Simulation summary

formula & case & functional & remark & result \\
\hline
dissociation step O₂(a) → 2 O(a) over Ir(111) with an adlayer of 7.8 CO per nm² & surface cell area 1.03 nm² & harmonic transition-state theory on r2SCAN+rVV10//rev-vdW-DF2 & the same calculation in rev-vdW-DF2 missed its lab check on clean surfaces' barriers & 200 °C forward rate constant, log10(k/s⁻¹) 10.5; 300 °C forward rate constant, log10(k/s⁻¹) 10.9; 400 °C forward rate constant, log10(k/s⁻¹) 11.2; lg(k_rev/s⁻¹) at 300 °C, site-normalised, unit coverages -9.4 \\
Rh(acac)(CO)₂* → Rh(acac)(CO)* + CO* on Rh(111) with 5.1 C₂H₅ nm⁻² preadsorbed & 1.57 nm² cell, acac: acetylacetonate & harmonic transition-state theory on r2SCAN+rVV10//rev-vdW-DF2 & the same calculation in rev-vdW-DF2 missed its lab check on clean surfaces' barriers; the slab's lower magnetic state isn't used; may be too fast, as any rise to the separated fragments isn't counted & 200 °C forward rate constant, log10(k/s⁻¹) 10.1; 300 °C forward rate constant, log10(k/s⁻¹) 10.6; 400 °C forward rate constant, log10(k/s⁻¹) 11.0; decadic logarithm of the reactive sticking coefficient at 300 °C in the absence of blocking by the layer 0.0 \\